| Compound | Symmetry | Method | Remark | top zone-centre optical mode [1/cm] |
|---|---|---|---|---|
| ordered Ta₀.₄Nb₀.₆ | I4/mmm | PBEsol | without LO-TO splitting | 202 |